Calculated properties

- monoclinic ZrO₂, defect pair of a hydrogen interstitial defect and a fluorine interstitial defect, charge +1, spin 1/2, about C1 symmetry, nucleus: Zr with 7 O at 2.06 to 2.27 Å, 3.06 Å from the atom with the most spin: DD-PBE0 on HSE06 geometries quadrupole coupling eQVzz/h of ⁹¹Zr -23.4 MHz, net spin on the atom (in its Voronoi cell) -0.006 electrons